Calculated properties

Nb7MoN8 (No. 25) by PET-OMat-S (machine-learned potential) (remark: without LO-TO splitting) => highest optical phonon frequency at Γ 640 cm⁻¹
CrN (No. 139), biaxially strained by -1.2% in the (100) plane by PBEsol (remark: doubtful) => near-Fermi-level density of states (DOS, window half-width ≈ 0.4 eV) 0.643 states/eV per atom
AgAl3 (No. 123), biaxially strained by -1% in the (001) plane by PBE => near-Fermi-level density of states (DOS, window half-width ≈ 0.2 eV) 0.356 states/eV per atom, mean in-plane stress σ_∥ (positive = tensile) -2.034 GPa
HfTiNi6 (No. 187) by PBE (remark: doubtful) => near-Fermi-level density of states (DOS, window half-width ≈ 0.2 eV) 0.252 states/eV per atom
BaTe2 (I4/mcm), +2% biaxial strain in the (001) plane by PBE0 => calculated bandgap 1.7 eV
Sc3YAl2N6 (No. 25) by vdW-DF2 => calculated min. direct gap 0.604 eV
MnFe3Ni4 (No. 139), +0.5% uniaxial strain parallel to [001] by PBE => near-Fermi-level density of states (DOS, window half-width ≈ 0.2 eV) 0.930 states/eV per atom, spin polarisation of the electronic states near the Fermi level -26.49 %, highest spin moment of any atom 2.974 Bohr magnetons, strain energy 0.238 meV atom⁻¹, applied uniaxial stress (σ > 0 for tension) 0.629 GPa
Li2MnF6 (No. 136) by r²SCAN => highest spin moment of any atom 2.779 Bohr magnetons
Ti3C2F (No. 115), shear strain of +1.12% between the [100] and [001] directions by PBE => calculated bandgap 0.0 eV
VSi2 (No. 63) by WC => calculated bandgap 0.0 eV; vs experiment: VSi2 (P6222): band gap = 0 eV (a metal, no gap)
Al3P2As (No. 156) by GFN1-xTB (tight binding) => B_0 69 GPa
InGaS2 (No. 164) by PBE+D3(BJ) => V/N 24 A^3/atom